| Formula | Symmetry | Case | Method | Remark | Result |
|---|---|---|---|---|---|
| Sc2Cu2O5 | Pna2_1 | neutral oxygen vacancy (VO), site 4a at 0.12 0.21 0.55, O-rich | r²SCAN | - | unrelaxed E_form 3.65 eV; variation of the total magnetic moment 2 Bohr magnetons |
| γ-Nb4N3(100) surface | I4/mmm | top layer Nb4N3, then Nb4N3 | r²SCAN | - | surface energy per unit area 1.76 J m⁻² |
| scheelite lutetium orthoniobate | - | niobium self-interstitial (Nb_i) | DD-RSH-CAM | - | (0/-1) acceptor level above the valence band 5.25 eV; (0/-1) acceptor level below the conduction band 1.21 eV |
| ScY3O6 | Ia-3 | magnesium-on-scandium substitution (MgSc) | HSE | - | (+1/-1) transition level above the valence band 0.79 eV; (+1/-1) transition level below the conduction band 4.58 eV |
| zinc-blende GaP | F-43m | Mg on Ga's site next to Mg on Ga's site | r²SCAN | - | lowest energy found at a separation of 5.45 Å relative to the nearest-neighbor pair (charge state -2) -0.12 eV |
| Al2Ru3La5(100) surface | I2_13 | top layer half a layer of La2Ru2, then La | r²SCAN | - | outward relaxation of surface La atoms relative to the slab center -0.27 Å; outward relaxation of surface Ru atoms relative to the slab center -0.59 Å |
| MgB9N | R-3m | silicon-on-nitrogen substitution (SiN) | r2SCAN with HSE06 band edges | further charges may be stable | (+1/0) donor level above the valence band 1.05 eV; (+1/0) donor level below the conduction band 1.31 eV; (0/-1) acceptor level above the valence band 2.13 eV; (0/-1) acceptor level below the conduction band 0.24 eV |
| Sc2Se3 | Fddd | (103) surface, ending in Sc2Se3 over Sc2Se3 | r²SCAN | - | surface energy per unit area 0.48 J m⁻² |
| magnesium germanium nitride | Cm | magnesium vacancy (VMg), site 2a at 0.25 0 0.75 | r2SCAN with HSE06 band edges | further charges may be stable | (+2/0) transition level above the valence band 0.21 eV; (+2/0) transition level below the conduction band 2.54 eV; (-1/-2) double acceptor level above the valence band 1.82 eV; (-1/-2) double acceptor level below the conduction band 0.94 eV |
| cubic boron monoarsenide | F-43m | arsenic vacancy next to hydrogen in an interstitial position (V_As–H_i) | r²SCAN | v_As–H_i(-1) can rearrange into a lower defect; v_As–H_i can rearrange into a lower defect; v_As(0) can rearrange into a lower defect | binding energy E_b for V_As^0 + H_i^-1 -> (V_As-H_i)^-1 (positive if bound) 3.80 eV |
| calcium titanosilicate | C2/c | aluminum-on-titanium substitution (AlTi) | r2SCAN with HSE06 band edges | - | no. of unpaired e⁻ (charge +2) 1; no. of unpaired e⁻ (charge +1) 0.00; no. of unpaired e⁻ (charge 0) 1; no. of unpaired e⁻ (charge -1) 0.00 |
| VTi3S8 | R-3m | - | r2SCAN+rVV10 | - | M_tot (monolayer) 1.05 μB per formula unit; monolayer thickness between outermost atomic centers 2.86 Å; monolayer strain on release from the crystal 0.0 %; interlayer d-spacing of the bulk 5.94 Å; minimum interatomic separation between neighbouring layers 3.64 Å |
| In2ZnCu2S5 | Cm | nitrogen-on-sulfur substitution (NS), site 2a at 0.3 0 0.53 | HSE | - | (0/-1) acceptor level above the valence band 0.09 eV; (0/-1) acceptor level below the conduction band 1.07 eV |
| CuTi5Sb2(100) surface | I4/mcm | top layer Ti, then Sb | r²SCAN | - | magnetic moment within the atomic spheres of the uppermost Ti atoms 0.62 Bohr magnetons |
| Mg2Te3O8(001) surface | C2/c | top layer O, then Te, from the bulk band edges | HSE | - | ionization potential 6.77 eV |
| Ta3LaO9 | Pnma | titanium-on-tantalum substitution (TiTa), site 4a at 0 0 0 | HSE | - | (-1/-2) double acceptor level above the valence band 3.85 eV; (-1/-2) double acceptor level below the conduction band 0.44 eV |